Compound, Space group, Theory, Energy of formation [eV per atom], measured
BCPSi, P3m1, r²SCAN, -0.26, -
CdCs2Se4Si, Pca2_1, r²SCAN+rVV10, -1.04, -
Co5Pt, Cmmm, r²SCAN, -0.04, -
ScTa3O6, R-3, r²SCAN, -2.89, -
Sc2SeSi, Cmcm, r²SCAN, -1.37, -
SnMo2O8, C2/m, vdW-DF3-opt2, -1.96, -
As2CoZr2, P6_3/mmc, GGA-PBEsol, -1.02, -
In6Ga, P21/c, r²SCAN, 0.00, -
B3BeHf2, Pmm2, r²SCAN, -0.88, -
GeMoZr, P-62m, r²SCAN, -0.55, -
Al6Na2Zn11, R-3m, GGA-PBEsol, 0.01, -
LaO6SbTi, P312, r²SCAN+U, -2.90, -
AsBNb2, P6_3/mmc, r²SCAN, -0.80, -
Co3PtGa4, P4/mmm, r²SCAN, -0.27, -
magnesium wolframate, P-1, r²SCAN+U, -2.57, "MgWO4 (P2/c): formation enthalpy -345.2 kcal/mol, or -2.495 eV/atom (298 K)"
MnF4, I41md, r²SCAN+U, -2.43, MnF4 (phase not stated): formation enthalpy -2.297 eV/atom (298 K)
Sn3I4Cl2, Pnma, rev-vdW-DF2, -0.73, -
B4Mn3W, Pm, r²SCAN, -0.44, -
GaGeP, P3m1, r²SCAN, -0.32, -
Al2B6Zn, P6/mmm, r²SCAN+rVV10, 0.02, -
BiO6SbTi, P312, r²SCAN+rVV10, -2.15, -
Na2InGaGe4, Cc, r²SCAN, -0.16, -
N4Sc2Ti3, Immm, r²SCAN, -1.83, -
Al4As7Ga2LiSn, R3m, r²SCAN, -0.53, -
ordered Hf0.5Zr0.5O2, P-4m2, r²SCAN+rVV10, -3.80, -
IrLiMo3O8, P6_3mc, r²SCAN+U, -1.75, -
GeHf2SiTe2, P-4m2, r²SCAN, -0.77, -
K3NaMo2O8, P-3m1, r²SCAN+rVV10, -2.29, -
B4CN2, I4_1/amd, GGA-PBEsol, -0.55, -
AuSb2, Pa-3, r²SCAN+rVV10, -0.06, formation enthalpy -19.46 kJ/mol (298 K)
aluminum monophosphide, Ima2, r²SCAN, -0.62, "AlP (zinc blende, F-43m): formation enthalpy -167 kJ/mol (298 K)"
CdNa4P2, C2, r²SCAN+rVV10, -0.44, -